First-principles data

a-InGaO (In:Ga = 1:1), In atom (neighbours O at 2.06, 2.10, 2.15, 2.17 and 2.29 Å; nearest metal Ga at 2.96 Å; 3.76 Å from the defect) at an O vacancy (charge +2; the missing O was bonded to 3 Ga; nearest metals Ga at 2.0 Å, Ga at 2.2 Å, Ga at 2.3 Å, Ga at 3.2 Å and In at 3.5 Å); HSE06 on r2SCAN geometries (remark: such values missed their lab check, which had only other elements; a learned potential made the glass); ¹¹⁵In quadrupole coupling C_Q (eQV_zz/h): 192 MHz; η (EFG): 0.89